According to RPBE on rescaled rev-vdW-DF2 geometries, Mg substituting for one Co atom at a depth of 0.1 Å in Co/Si-terminated CoSi(100) (Mg relaxes off the site) (remark: the same calculation in rev-vdW-DF2 missed its lab check on pure metals) has a segregation energy ΔE_seg referenced to a like site 4.3 Å beneath the surface (negative values favour this site) of -1.85 eV.